Calculated properties

Q: What does HISS+SOC give for a (100)-oriented surface of AgMgRbTe2 (I-4m2, #119) (13.4 Å thick layer)?
A: The ionisation energy is 4.92 eV.

Task: estimate the BLYP result for Ag2Au3In (C2, #5).
Answer: calculated bandgap 0.00 eV

Q: What does PET-MAD-S 1.6 (machine-learned potential) give for LaTe3Zr (C2/m, #12)?
A: The bulk modulus B is 48 GPa.

Task: estimate the DD-PBE0 result for Cl at the O position (site 1 of 3) in B-vanadium(V) oxide (doped with 3.33% chlorine).
Answer: calculated largest Eg near the Fermi energy 1.506 eV and maximum atom-resolved spin moment 0.462 μB
As measured, undoped V2O5 (orthorhombic, Pmmn) has a band gap of 2.24 eV (semiconducting state, below transition temperature).

Task: estimate the r²SCAN result for a (101)-oriented surface of Fe2MgSc3 (P4/mmm, #123) (11.9 Å thick layer).
Answer: mean NN distance 2.709 Å, slab thickness d between the centres of the outermost atoms 11.13 Å and shortest interatomic distance 2.536 Å

Task: estimate the GGA-PBEsol result for a (11-20)-oriented surface of BaCuPdSi (R3m, #160) (8.4 Å thick layer).
Answer: electronic DOS in a window of about ±0.2 eV centered on the Fermi energy 0.640 states/eV per atom

Q: What does SevenNet-0 (machine-learned potential) give for Sn at the Al position (site 4 of 6) in Al3As2Sb (P1, #1) (1 out of 12)?
A: The substitution energy E_sub is 0.82 eV.

Q: What does GGA-PBEsol give for B7CCr2Fe4Mg2 (C2/m, #12) (distant pair)?
A: The minimum distance between the two carbon atoms is 3.373 Å.

Task: estimate the r²SCAN+SOC result for HfTiSb (P4/nmm).
Answer: electronic DOS in a window of about ±0.4 eV centered on the Fermi energy 0.585 states/eV per atom

Task: estimate the r²SCAN result for Au2InSn3 (P-6m2).
Answer: electronic DOS in a window of about ±0.4 eV centered on the Fermi energy 0.432 states/eV per atom

Q: What does SCAN give for a neutral As antisite on the Sn site (8-fold site) in As2Se6Sn3 (P-3, #147) (33 atoms/cell)?
A: The calculated highest occupied to lowest unoccupied eigenvalue gap is 0.000 eV.

Q: What does BLYP give for a (11-20)-oriented surface of C2NbSc (P63/mmc, #194) (8.0 Å thick layer) (remark: doubtful: it includes the strain energy of another functional's geometry)?
A: The surface energy per unit area is 2.43 J m-2.

Task: estimate the HISS+SOC result for Pb2SSnTe2 (P-3m1, #164).
Answer: calculated highest occupied to lowest unoccupied eigenvalue gap 0.058 eV

Task: estimate the DFT-LDA result for Sn substituting for Ga (site 5 of 6) in InGa6As6Sb (Cm) (1 in 18) (remark: doubtful: it includes the strain energy of another functional's geometry).
Answer: substitution energy E_sub 1.09 eV

Task: estimate the GGA-PBEsol result for As substituting for N in Hf2ZrAgN (P2/m) (1 in 6).
Answer: substitution energy E_sub 5.59 eV

Q: What does PBEsol0 give for a neutral O vacancy in PbHfO3 (R3m) (35-atom cell)?
A: The calculated highest occupied to lowest unoccupied eigenvalue gap is 2.269 eV.